Simulation summary

At the r2SCAN+rVV10 level, Ba2ScCl7 (P21/c) shows a distance to the next valence band of 0.00 eV.
According to r2SCAN+rVV10, MgHg2S3 (Cmc21) has a distance to the next valence band of 0.00 eV.
According to r2SCAN, Rb5Tl3O (Cmcm) has a distance to the next valence band of 0.00 eV.
At the r2SCAN level, TbHoZn2As2O2 (P4mm, tetragonal) shows a distance to the next valence band of 0.00 eV.
At the r2SCAN+rVV10 level, C18H16N2O (P-1, triclinic) shows a distance to the next valence band of 0.16 eV.
At the r2SCAN+rVV10 level, Cs8P2S (Immm, orthorhombic) shows a distance to the next valence band of 0.00 eV.
At the r2SCAN level, Li2Pb(OH)6 (P2_1/c, monoclinic) shows a distance to the next valence band of 0.00 eV.
At the r2SCAN level, BiCuS3 (Pnma, orthorhombic) shows a distance to the next valence band of 0.27 eV.